Calculated properties

* Si (space group P63/mmc), extrinsic stacking fault on (0001), repeated every 54 Å: r²SCAN (remark: not checked against measurements; a shift away from the gap comes only from the repetition) calculated BGN -0.023 eV, VBM shift relative to the perfect crystal -0.021 eV, conduction-band-edge shift with respect to the defect-free crystal, ΔE_CBM 0.002 eV
* boron nitride (BN) (space group No. 216), intrinsic-type stacking fault on the (111) plane, repeated every 48 Å: HSE06 on r²SCAN geometries (remark: a shift away from the gap comes only from the repetition) calculated BGN 0.000 eV, VBM shift relative to the perfect crystal 0.037 eV, conduction-band-edge shift with respect to the defect-free crystal, ΔE_CBM 0.037 eV
* aluminum nitride (AlN) (space group No. 186), intrinsic I_1 fault on the (0001) plane, under 3% tensile strain along the plane's normal, counting the work against that constant stress, repeated every 49 Å: r²SCAN (remark: not checked against measurements) calculated BGN 0.077 eV, VBM shift relative to the perfect crystal 0.053 eV, conduction-band-edge shift with respect to the defect-free crystal, ΔE_CBM -0.024 eV
* gallium nitride (GaN) (space group No. 216), intrinsic-type stacking fault on the (111) plane, repeated every 44 Å: TASK on r²SCAN geometries (remark: not checked against measurements; a shift away from the gap comes only from the repetition) calculated BGN 0.021 eV, VBM shift relative to the perfect crystal 0.036 eV, conduction-band-edge shift with respect to the defect-free crystal, ΔE_CBM 0.015 eV
* SiC (space group P63mc), single Shockley stacking fault (2,4) on (0001), 6H polytype, Zhdanov numbers counted towards the Si face, repeated every 45 Å: r²SCAN (remark: not checked against measurements) calculated BGN 0.169 eV, VBM shift relative to the perfect crystal 0.011 eV, conduction-band-edge shift with respect to the defect-free crystal, ΔE_CBM -0.158 eV
* gallium phosphide (GaP) (space group No. 186), (10-10) IDB*, repeated every 30 Å: TASK on r²SCAN geometries (remark: not checked against measurements; a shift away from the gap comes only from the repetition) calculated BGN 0.038 eV, VBM shift relative to the perfect crystal -0.012 eV, conduction-band-edge shift with respect to the defect-free crystal, ΔE_CBM -0.050 eV
* zinc telluride (ZnTe) (space group No. 216), intrinsic-type stacking fault on the (111) plane, under 2% compressive biaxial strain in the plane, repeated every 50 Å: r²SCAN (remark: not checked against measurements; a shift away from the gap comes only from the repetition) calculated BGN 0.002 eV, VBM shift relative to the perfect crystal 0.008 eV, conduction-band-edge shift with respect to the defect-free crystal, ΔE_CBM 0.006 eV
* zinc selenide (ZnSe) (space group No. 216), four-layer ABAB-stacked (hexagonal) inclusion on (111), both faces together, repeated every 52 Å: HSE06 on r²SCAN geometries (remark: not checked against measurements; a shift away from the gap comes only from the repetition) calculated BGN -0.002 eV, VBM shift relative to the perfect crystal 0.013 eV, conduction-band-edge shift with respect to the defect-free crystal, ΔE_CBM 0.015 eV
* GaSb (space group F-43m), twin lamella three spacings thick on (111), both faces together, repeated every 53 Å: TASK on r²SCAN geometries (remark: not checked against measurements; a shift away from the gap comes only from the repetition) calculated BGN 0.006 eV, VBM shift relative to the perfect crystal 0.017 eV, conduction-band-edge shift with respect to the defect-free crystal, ΔE_CBM 0.011 eV
* zinc oxide (ZnO) (space group No. 186), I2-type BSF on (0001), repeated every 47 Å: HSE06 on r²SCAN geometries (remark: may be wrong, to judge by measurements) calculated BGN 0.064 eV, VBM shift relative to the perfect crystal 0.035 eV, conduction-band-edge shift with respect to the defect-free crystal, ΔE_CBM -0.028 eV
* zinc sulphide (ZnS) (space group No. 186), I2-type BSF on (0001), repeated every 50 Å: TASK on r²SCAN geometries (remark: not checked against measurements) calculated BGN 0.020 eV, VBM shift relative to the perfect crystal 0.000 eV, conduction-band-edge shift with respect to the defect-free crystal, ΔE_CBM -0.021 eV
* cadmium selenide (CdSe) (space group No. 216), extrinsic stacking fault (ESF) on (111), repeated every 57 Å: HSE06 on r²SCAN geometries (remark: a shift away from the gap comes only from the repetition) calculated BGN -0.004 eV, VBM shift relative to the perfect crystal 0.003 eV, conduction-band-edge shift with respect to the defect-free crystal, ΔE_CBM 0.007 eV
* CdS (space group P63mc), I1 stacking fault on (0001), under 2% compressive biaxial strain in the plane, repeated every 52 Å: TASK on r²SCAN geometries (remark: not checked against measurements) calculated BGN 0.008 eV, VBM shift relative to the perfect crystal 0.001 eV, conduction-band-edge shift with respect to the defect-free crystal, ΔE_CBM -0.007 eV
* BAs (space group F-43m), antiphase boundary on (110), after sliding sideways from the ideal structure, repeated every 30 Å: r²SCAN (remark: not checked against measurements) calculated BGN 0.326 eV, VBM shift relative to the perfect crystal 0.033 eV, conduction-band-edge shift with respect to the defect-free crystal, ΔE_CBM -0.293 eV
* cadmium telluride (CdTe) (space group No. 216), (111) CTB, a rotation twin, under 3% tensile strain along the plane's normal, counting the work against that constant stress, repeated every 35 Å: HSE06 on r²SCAN geometries (remark: not checked against measurements; a shift away from the gap comes only from the repetition) calculated BGN -0.002 eV, VBM shift relative to the perfect crystal 0.002 eV, conduction-band-edge shift with respect to the defect-free crystal, ΔE_CBM 0.004 eV
* indium arsenide (InAs) (space group No. 216), intrinsic-type stacking fault on the (111) plane, repeated every 49 Å: r²SCAN (remark: not checked against measurements; a shift away from the gap comes only from the repetition) calculated BGN -0.003 eV, VBM shift relative to the perfect crystal 0.009 eV, conduction-band-edge shift with respect to the defect-free crystal, ΔE_CBM 0.012 eV